{"compound": "Ba9LaAu4Bi2", "space_group": "P1", "system": "close pair", "method": "DFT-r2SCAN", "remark": "doubtful: the reference from which the result counts may be unsound", "pair binding energy (negative = bound) [eV]": -0.314}
{"compound": "La4SbSe2S", "space_group": "Imma, orthorhombic", "system": "Sb_{S}⁰, 32-atom cell, from the pure elements", "method": "DFT-r2SCAN", "E_f [eV]": 1.82}
{"compound": "ZnMoF6", "space_group": "C2/m, monoclinic", "system": "freestanding sheet, 1 layer", "method": "rVV10", "magnetic moment per atom [Bohr magnetons per atom]": 0.25}
{"compound": "CdZn2Te3(100) surface", "space_group": "Cmc21, orthorhombic", "system": "19.7 Å film", "method": "DFT-PBEsol", "VBM depth below vacuum [eV]": 5.21}
{"compound": "InGaS2", "space_group": "P63mc", "system": "neutral Ga-on-In antisite, 32-atom cell, from the pure elements", "method": "r2SCAN+D3(BJ)", "E_f [eV]": -0.26}
{"compound": "4M-yttrium fluoroselenide", "system": "P_{Se} (site 4 of 4), 1 in 16", "method": "DFT-HSE06", "remark": "doubtful: it includes the strain energy of another functional's geometry", "energy of substitution [eV]": 3.26}
{"compound": "HfZr4NbN6", "space_group": "P3m1, trigonal", "method": "DFT (LDA)", "DOS near EF (about ±0.4 eV) [states/eV per atom]": 0.345}
{"compound": "MoFe4", "space_group": "I4/mmm", "method": "DFT-r2SCAN", "remark": "doubtful", "unit-cell edge length a [Å]": 2.906, "unit-cell parameter c [Å]": 14.66, "crystal density [g/cm³]": 8.569, "avg. NN distance rNN [Å]": 2.499, "shortest nearest-neighbor distance [Å]": 2.478}
{"compound": "Pb2SSe", "space_group": "P4mm, tetragonal", "method": "DFT-PBEsol", "unit-cell edge length a [Å]": 4.244, "unit-cell parameter c [Å]": 6.047}
{"compound": "MgScRhZn", "space_group": "F-43m, cubic", "method": "BLYP", "remark": "doubtful: it includes the strain energy of another functional's geometry", "ΔHf [eV/atom]": -0.57}
{"compound": "Nb2FePd(110) surface", "space_group": "P4/mmm, tetragonal", "system": "7.9 Å film", "method": "DFT-HSE06", "DOS near EF (about ±0.2 eV) [states/eV per atom]": 0.658}
{"compound": "TiCrIr6", "space_group": "P4/mmm, tetragonal", "system": "V_{Ti}⁰, 32-atom cell, from the pure elements", "method": "DFT-r2SCAN", "E_f [eV]": 5.24}
{"compound": "CaNbO4(110) surface", "space_group": "P-1, triclinic", "system": "7.5 Å film", "method": "DFT-r2SCAN", "avg. NN distance rNN [Å]": 1.875, "film thickness t from the outermost nuclear positions [Å]": 6.077, "shortest nearest-neighbor distance [Å]": 1.452}
{"compound": "Ag2ZnSiO4(100) surface", "space_group": "I-4, tetragonal", "system": "9.9 Å film", "method": "MS0", "EA [eV]": 5.18}
{"compound": "Cs3TaO4", "space_group": "I-42m, tetragonal", "method": "DFT-PBEsol", "θD from the mean sound velocity [K]": 134.3}
{"compound": "CaLa2Ag3Au3", "space_group": "P-62m, hexagonal", "method": "DFT-r2SCAN", "crystal density [g/cm³]": 9.420, "avg. NN distance rNN [Å]": 2.908, "unit-cell edge length a [Å]": 8.201, "unit-cell parameter c [Å]": 3.730, "average distance between Ag and its 3 nearest neighbours [Å]": 2.735, "average distance between Au and its 3 nearest neighbours [Å]": 2.735}
{"compound": "Sb2AsS2", "space_group": "C2/m, monoclinic", "system": "C_{As}, 1 in 6", "method": "PET-OMat-S+D3(BJ) (machine-learned potential)", "energy of substitution [eV]": 2.96}
{"compound": "HfTiSi4", "space_group": "Pmma, orthorhombic", "method": "DFT-r2SCAN", "calculated band gap Eg [eV]": 0.00}
{"compound": "laitakarite (Bi4Se2S)", "system": "B_{i}⁰, 28-atom cell, from the pure elements", "method": "MS1", "remark": "doubtful: it includes the strain energy of another functional's geometry", "E_f [eV]": 2.59}
{"compound": "Mo3S3Br", "space_group": "R-3", "method": "DFT-r2SCAN", "DOS near EF (about ±0.4 eV) [states/eV per atom]": 0.567}
{"compound": "Fe4CoPt3", "space_group": "C2/m, monoclinic", "system": "Cu_{Pt} (next to 4 Co and 8 Fe), 1 in 12", "method": "DFT-HSE06", "remark": "doubtful: the cells may differ in a second way, such as a distortion that only some of them made, so their differences needn't come from the stated change", "energy of substitution [eV]": 0.58}
{"compound": "TaW3S5Se3", "space_group": "P1, triclinic", "system": "V_{S}⁰ (site 2 of 5), 24-atom cell", "method": "r2SCAN+D3(BJ)", "mean radial shift ⟨Δr⟩ of the defect's first neighbours (negative if inward) [Å]": -0.093, "largest atomic shift in the host crystal [Å]": 0.131}
{"compound": "TiSn2S2Se4", "space_group": "P-3m1, trigonal", "system": "P_{Se} (next to 3 Ti), 1 in 16", "method": "HSE06+D3(BJ)", "calculated max. energy gap near EF [eV]": 0.438, "calculated gap between the highest occupied and lowest unoccupied levels [eV]": 0.000}
{"compound": "In4PAs2Sb", "space_group": "I-42m, tetragonal", "system": "Zn_{In}, 1 in 16", "method": "DFT-PBEsol", "energy of substitution [eV]": 0.49}
{"compound": "CdSnS2", "space_group": "P63mc", "system": "(10-10) surface, 14.1 Å film", "method": "DFT-r2SCAN", "remark": "doubtful: the cells may differ in a second way, such as a distortion that only some of them made, so their differences needn't come from the stated change", "EA [eV]": 3.76}
{"compound": "Mg2SiO4", "space_group": "Fd-3m", "system": "Mo substituting for Mg, 1 in 16", "method": "HISS", "calculated gap between the highest occupied and lowest unoccupied levels [eV]": 3.906, "net spin magnetisation per cell [μB]": 2, "highest spin magnetic moment among all atomic sites [μB]": 1.348}
{"compound": "KAs", "space_group": "P212121, orthorhombic", "system": "V_{K}⁰ (9-fold site), 32-atom cell, K-rich", "method": "DFT-r2SCAN", "E_f [eV]": 1.76}
{"compound": "Y3ZnGa3Ge2(10-10) surface", "space_group": "P-62m, hexagonal", "system": "18.3 Å film", "method": "WC", "remark": "doubtful: it includes the strain energy of another functional's geometry", "E_surf [J/m²]": 1.13}
{"compound": "Nb5WMn4(101) surface", "space_group": "P4/mmm, tetragonal", "system": "6.0 Å film", "method": "DFT-HSE06", "remark": "doubtful: the cells may be in different spin or electronic states, so their differences needn't come from the stated change", "DOS near EF (about ±0.2 eV) [states/eV per atom]": 0.579}
{"compound": "Ta4WMo5(110) surface", "space_group": "P4/mmm, tetragonal", "system": "6.8 Å film", "method": "MACE-MPA-0 (machine-learned potential)", "E_surf [J/m²]": 2.84}
{"compound": "InGa2Al3Sb6", "space_group": "Cm", "system": "neutral In-on-Ga antisite (site 2 of 2), 36-atom cell", "method": "DFT-PBEsol", "calculated max. energy gap near EF [eV]": 0.436, "calculated gap between the highest occupied and lowest unoccupied levels [eV]": 0.436}
{"compound": "AuBi2Sb", "space_group": "R-3m, rhombohedral", "system": "V_{Sb}⁰, 28-atom cell, from the pure elements", "method": "DFT-HSE06", "remark": "doubtful: it includes the strain energy of another functional's geometry", "E_f [eV]": 0.40}